Crystal, Case, Functional, Remark, Initial-state part of the Si 2p3/2 shift (relative to Si bonded to 3 C and Sb in gaseous Sb(SiMe3)3) [eV]
α-cristobalite SiO2(101) with 4.9 single silanols per nm², "Si atom (in C6H18SbSi2Zn; bonded to 3 C and Sb; one of 2 alike) of the adsorbed product of the step O-ZnCl* + Sb(SiMe3)3 → O-Zn(Sb(SiMe3)2)* + SiMe3Cl (earlier: ZnCl2 binds at O-H and loses Cl as HCl), coverage 0.61 per nm²", r2SCAN ΔSCF on r2SCAN+rVV10 geometries, not checked against measurements; the product may have lower forms, 0.58